Simulation summary

## YZnSn2 [P4/nmm]
rVV10 results
remark: doubtful: it includes the strain energy of another functional's geometry
energy of formation: -0.41 eV per atom

## Sc2I3 [C2/m, monoclinic]
LDA results
remark: doubtful: it includes the strain energy of another functional's geometry
energy of formation: -1.33 eV per atom

## TiCoAs [Pnma]
HSE06 results
remark: doubtful: it includes the strain energy of another functional's geometry
energy of formation: -0.71 eV per atom

## TiAu4 [I4/m, tetragonal]
r2SCAN results
energy of formation: -0.31 eV per atom

## MoRu3Ni2 [Amm2, orthorhombic]
PBEsol results
energy of formation: 0.04 eV per atom

## WPt5 [R32]
LDA results
remark: doubtful: it includes the strain energy of another functional's geometry
energy of formation: -0.18 eV per atom

## SrPdZnGa2 [I-4m2]
r²SCAN+D3(BJ) results
energy of formation: -0.56 eV per atom

## Ba4SrPbCa2Se6S2 [P1, triclinic]
r²SCAN+rVV10 results
remark: doubtful: it includes the strain energy of another functional's geometry
energy of formation: -2.15 eV per atom

## Sc3CoCu2 [P4/mmm, tetragonal]
r2SCAN results
energy of formation: -0.31 eV per atom

## Bi3ScO6 [R-3, rhombohedral]
WC results
remark: doubtful: it includes the strain energy of another functional's geometry
energy of formation: -1.81 eV per atom

## LaRuNiGa2 [P4/nmm, tetragonal]
HSE06 results
remark: doubtful: it includes the strain energy of another functional's geometry
energy of formation: -0.58 eV per atom

## Si4SeS3 [P1, triclinic]
rev-vdW-DF2 results
energy of formation: -0.43 eV per atom